{"compound": "Sr3CaSe8", "space_group": "P2", "system": "+1.6% uniaxial strain along [001]", "method": "hybrid DFT (HSE06)", "longest distance from Se to its first shell of neighbours [Å]": 2.413, "mean transverse strain [%]": -0.687}
{"compound": "Rb2Li2CaZnSe4", "space_group": "C222, orthorhombic", "method": "DFT (r2SCAN)", "longest distance from Se to its first shell of neighbours [Å]": 2.776}
{"compound": "LiInSSe", "space_group": "I212121, orthorhombic", "method": "DFT (r2SCAN)", "longest distance from Se to its first shell of neighbours [Å]": 2.584}
{"compound": "SbSeCl", "space_group": "C2/m, monoclinic", "system": "under biaxial strain of +1% in the (100) plane", "method": "HSE06+D3", "longest distance from Se to its first shell of neighbours [Å]": 2.773}
{"compound": "ZrSSe", "space_group": "P21/m, monoclinic", "system": "under biaxial strain of -0.75% in the (100) plane", "method": "HSE06+D3", "longest distance from Se to its first shell of neighbours [Å]": 2.686, "strain normal to the (100) plane [%]": 0.298}
{"compound": "Mg2Cd4TeSSe4", "space_group": "C2/m, monoclinic", "system": "under biaxial strain of -2.25% in the (001) plane", "method": "DFT (r2SCAN)", "longest distance from Se to its first shell of neighbours [Å]": 2.878, "strain normal to the (001) plane [%]": 1.710}
{"compound": "MoSSe", "space_group": "Cm", "system": "+1.5% biaxial strain in the (100) plane", "method": "r2SCAN+D3(BJ)", "longest distance from Se to its first shell of neighbours [Å]": 2.542, "strain normal to the (100) plane [%]": -0.852}
{"compound": "CdBe2S2Se", "space_group": "Imm2, orthorhombic", "system": "+0.8% uniaxial deformation along [100]", "method": "DFT (r2SCAN)", "longest distance from Se to its first shell of neighbours [Å]": 2.241, "mean transverse strain [%]": -0.174}
{"compound": "BaHgSe2", "space_group": "Amm2, orthorhombic", "method": "DFT (r2SCAN)", "longest distance from Se to its first shell of neighbours [Å]": 2.653}
{"compound": "NaSr2LaSe4", "space_group": "P2/m, monoclinic", "system": "under biaxial strain of -0.5% in the (001) plane", "method": "DFT (r2SCAN)", "longest distance from Se to its first shell of neighbours [Å]": 3.148, "strain normal to the (001) plane [%]": 0.391}
{"compound": "Hg2Zn2Se3Te", "space_group": "Cm, monoclinic", "system": "under biaxial strain of -2.4% in the (001) plane", "method": "DFT (r2SCAN)", "longest distance from Se to its first shell of neighbours [Å]": 2.650, "strain normal to the (001) plane [%]": 2.832}
{"compound": "Nb4C2SeSTe2", "space_group": "Cm, monoclinic", "system": "under biaxial strain of +1.5% in the (100) plane", "method": "r2SCAN+D3(BJ)", "longest distance from Se to its first shell of neighbours [Å]": 2.629, "strain normal to the (100) plane [%]": -0.737}
{"compound": "MgGa2Se3Te", "space_group": "P1, triclinic", "method": "DFT (r2SCAN)", "longest distance from Se to its first shell of neighbours [Å]": 2.598}
{"compound": "HfSnPt2Se8", "space_group": "P2/m", "system": "+2.4% uniaxial strain along [100]", "method": "r2SCAN+D3(BJ)", "longest distance from Se to its first shell of neighbours [Å]": 2.701, "mean transverse strain [%]": -0.746}
{"compound": "Cs4Cu4Te3Se", "space_group": "Cm, monoclinic", "system": "-3% uniaxial deformation along [100]", "method": "DFT (r2SCAN)", "longest distance from Se to its first shell of neighbours [Å]": 2.270, "mean transverse strain [%]": 0.908}
{"compound": "CdHg5S2Se4", "space_group": "P1", "system": "+0.5% biaxial strain in the (001) plane", "method": "DFT (r2SCAN)", "longest distance from Se to its first shell of neighbours [Å]": 2.683, "strain normal to the (001) plane [%]": -0.554}
{"compound": "Cs2TiSe3", "space_group": "Cmcm", "system": "-1% biaxial strain in the (010) plane", "method": "hybrid DFT (HSE06)", "longest distance from Se to its first shell of neighbours [Å]": 2.518, "strain normal to the (010) plane [%]": 0.757}
{"compound": "Mo2SeTe3", "space_group": "Pm, monoclinic", "system": "+3% uniaxial deformation along [100]", "method": "r2SCAN+D3(BJ)", "longest distance from Se to its first shell of neighbours [Å]": 2.532, "mean transverse strain [%]": -1.324}
{"compound": "Be3ZnSeTe3", "space_group": "Pm, monoclinic", "system": "under biaxial strain of +1% in the (100) plane", "method": "hybrid DFT (HSE06)", "longest distance from Se to its first shell of neighbours [Å]": 2.469, "strain normal to the (100) plane [%]": -0.458}
{"compound": "Hg2ZnSeTe2", "space_group": "Imm2", "system": "at 4.5 GPa", "method": "DFT (r2SCAN)", "longest distance from Se to its first shell of neighbours [Å]": 2.631, "change in volume [%]": -7.709}
{"compound": "LiCdInSe3", "space_group": "Cm, monoclinic", "system": "under biaxial strain of +1.2% in the (001) plane", "method": "DFT (r2SCAN)", "longest distance from Se to its first shell of neighbours [Å]": 2.703, "strain normal to the (001) plane [%]": -1.359}
{"compound": "Y3GaSe2", "space_group": "Immm", "system": "+1% biaxial strain in the (001) plane", "method": "DFT (r2SCAN)", "longest distance from Se to its first shell of neighbours [Å]": 2.940, "strain normal to the (001) plane [%]": -0.697}
{"compound": "In4S4TeSe", "space_group": "Imm2, orthorhombic", "method": "DFT (r2SCAN)", "longest distance from Se to its first shell of neighbours [Å]": 2.535}
{"compound": "Sc4AsSe3", "space_group": "Cmmm, orthorhombic", "system": "under biaxial strain of +3% in the (001) plane", "method": "DFT (r2SCAN)", "longest distance from Se to its first shell of neighbours [Å]": 2.947, "strain normal to the (001) plane [%]": -1.986}
{"compound": "YBi3O4Se2", "space_group": "Amm2, orthorhombic", "system": "under biaxial strain of +1% in the (001) plane", "method": "DFT (r2SCAN)", "longest distance from Se to its first shell of neighbours [Å]": 3.910, "strain normal to the (001) plane [%]": -0.729}
{"compound": "K2SnSe3", "space_group": "P-1", "system": "-0.5% biaxial strain in the (001) plane", "method": "DFT (r2SCAN)", "longest distance from Se to its first shell of neighbours [Å]": 2.623, "strain normal to the (001) plane [%]": 0.443}
{"compound": "CdZn4Se4Te", "space_group": "Imm2, orthorhombic", "system": "at 0.5 GPa", "method": "hybrid DFT (HSE06)", "longest distance from Se to its first shell of neighbours [Å]": 2.635, "change in volume [%]": -0.862}
{"compound": "Y2In2Se5S", "space_group": "Cm, monoclinic", "system": "-4.5% uniaxial deformation along [001]", "method": "r2SCAN+D3(BJ)", "longest distance from Se to its first shell of neighbours [Å]": 2.761, "mean transverse strain [%]": 1.527}
{"compound": "orthorhombic Sb2Se3", "space_group": "Pnma", "system": "-1% biaxial strain in the (100) plane", "method": "HSE06+D3", "longest distance from Se to its first shell of neighbours [Å]": 2.772, "strain normal to the (100) plane [%]": 1.121}
{"compound": "ZnWSe4", "space_group": "C2/c, monoclinic", "system": "at 1.5 GPa", "method": "rVV10", "longest distance from Se to its first shell of neighbours [Å]": 2.758, "change in volume [%]": -4.537}
{"compound": "Sc2Se3", "space_group": "Pnma, orthorhombic", "method": "hybrid DFT (HSE06)", "longest distance from Se to its first shell of neighbours [Å]": 3.089}
{"compound": "Ca6S5Se", "space_group": "C2/m, monoclinic", "system": "at 4 GPa", "method": "DFT (r2SCAN)", "longest distance from Se to its first shell of neighbours [Å]": 2.858, "change in volume [%]": -5.747}